Computed values

Compound	Symmetry	Functional	Result
VMoAs₄	Cm, #8	DFT (r2SCAN)	lattice constant a 9.067 Å; b 3.327 Å; cell length c 7.559 Å
YGa3Al2	P-3m1	DFT (r2SCAN)	lattice constant a 4.520 Å; cell length c 6.262 Å; density 5.276 g cm⁻³; mean nearest-neighbor separation 2.743 Å; minimum nearest-neighbour distance 2.629 Å